DFT results

* C₁₄H₁₂CuN₈S₂ (C2/c): r2SCAN+rVV10 Cu 3d PDOS per atom integrated over occupied states 9.2, band center ε_3d − E_VBM of occupied Cu states -2.75 eV, C 2p PDOS per atom integrated over occupied states 2.6, band center ε_2p − E_VBM of occupied C states -5.47 eV, N 2p PDOS per atom integrated over occupied states 3.5, band center ε_2p − E_VBM of occupied N states -5.08 eV
* YCoPdGe₂ (I4̄m2): DFT-r2SCAN Ge 4s PDOS per atom integrated over occupied states 1.4, occupied Ge 4s band center relative to the Fermi level -9.42 eV, Ge 4p PDOS per atom integrated over occupied states 3.1, occupied Ge 4p band center relative to the Fermi level -3.59 eV
* ZrNi₁₅Zn₄ (P4/mmm): DFT-r2SCAN Zr 4d PDOS per atom integrated over occupied states 3.3, occupied Zr 4d band center relative to the Fermi level -3.09 eV, Ni 3d PDOS per atom integrated over occupied states 8.9, occupied Ni 3d band center relative to the Fermi level -1.88 eV, Zn 3d PDOS per atom integrated over occupied states 10, occupied Zn 3d band center relative to the Fermi level -7.22 eV
* Ca2LaNi2Pt7 (R-3m): DFT-r2SCAN Pt 5d PDOS per atom integrated over occupied states 9.1, occupied Pt 5d band center relative to the Fermi level -3.51 eV
* GeMoO₄ (I4₁md): r2SCAN+U O 2p PDOS per atom integrated over occupied states 5.0, band center ε_2p − E_VBM of occupied O states -4.40 eV
* SbAs₂ (C2/m): r2SCAN+rVV10 As 4p PDOS per atom integrated over occupied states 3.2, occupied As 4p band center relative to the Fermi level -4.04 eV
* UNiRuPt (Pmmm): DFT-r2SCAN Ru 4d PDOS per atom integrated over occupied states 7.2, occupied Ru 4d band center relative to the Fermi level -2.77 eV, Pt 5d PDOS per atom integrated over occupied states 8.7, occupied Pt 5d band center relative to the Fermi level -4.16 eV
* ordered HgTe₀.₈S₀.₂ (R3m): r2SCAN+rVV10 Hg 5d PDOS per atom integrated over occupied states 10, occupied Hg 5d band center relative to the Fermi level -7.11 eV, Te 5s PDOS per atom integrated over occupied states 1.9, occupied Te 5s band center relative to the Fermi level -11.42 eV, Te 5p PDOS per atom integrated over occupied states 4.8, occupied Te 5p band center relative to the Fermi level -2.57 eV
* Mn3Co2 (R-3m): DFT-r2SCAN Mn 3d PDOS per atom integrated over occupied states 5.7, occupied Mn 3d band center relative to the Fermi level -2.92 eV, Co 3d PDOS per atom integrated over occupied states 7.8, occupied Co 3d band center relative to the Fermi level -2.28 eV
* Ba2IrPd3Sn4 (P-4m2): DFT-r2SCAN Ba 5p PDOS per atom integrated over occupied states 6.0, occupied Ba 5p band center relative to the Fermi level -13.43 eV, Ir 5d PDOS per atom integrated over occupied states 8.3, occupied Ir 5d band center relative to the Fermi level -2.35 eV, Pd 4d PDOS per atom integrated over occupied states 9.4, occupied Pd 4d band center relative to the Fermi level -3.15 eV
* WMoTe2Se2 (P3m1): r2SCAN+rVV10 Te 5p PDOS per atom integrated over occupied states 4.1, band center ε_5p − E_VBM of occupied Te states -3.27 eV, Se 4p PDOS per atom integrated over occupied states 4.2, band center ε_4p − E_VBM of occupied Se states -3.91 eV
* MgRhGa₄ (Pmma): DFT-r2SCAN Rh 4d PDOS per atom integrated over occupied states 8.4, occupied Rh 4d band center relative to the Fermi level -3.33 eV, Ga 4s PDOS per atom integrated over occupied states 1.1, occupied Ga 4s band center relative to the Fermi level -6.66 eV, Ga 4p PDOS per atom integrated over occupied states 2.2, occupied Ga 4p band center relative to the Fermi level -3.86 eV
* NH4LuP2O7 (P21/c): DFT-r2SCAN Lu 4f PDOS per atom integrated over occupied states 14, band center ε_4f − E_VBM of occupied Lu states -1.23 eV, P 3p PDOS per atom integrated over occupied states 1.1, band center ε_3p − E_VBM of occupied P states -4.95 eV, O 2p PDOS per atom integrated over occupied states 5.0, band center ε_2p − E_VBM of occupied O states -2.56 eV
* tilasite (CaMg(AsO₄)F): DFT-r2SCAN F 2p PDOS per atom integrated over occupied states 5.8, band center ε_2p − E_VBM of occupied F states -3.10 eV
* ScMnGa (P63/mmc): DFT-r2SCAN Ga 4p PDOS per atom integrated over occupied states 2.9, occupied Ga 4p band center relative to the Fermi level -2.30 eV
* K₄TlNp₃Se₈ (R3̄m): r2SCAN+rVV10 K 3p PDOS per atom integrated over occupied states 6.0, occupied K 3p band center relative to the Fermi level -14.08 eV, Tl 6s PDOS per atom integrated over occupied states 1.7, occupied Tl 6s band center relative to the Fermi level -4.56 eV, Tl 6p PDOS per atom integrated over occupied states 1.2, Np 6d PDOS per atom integrated over occupied states 2.1